Computed values

ClF12I3 (Cm); DFT-LDA (remark: doubtful: it includes the strain energy of another functional's geometry); energy of mixing from IF3 and ClF3 in the Cmc21 structure 12.88 meV/atom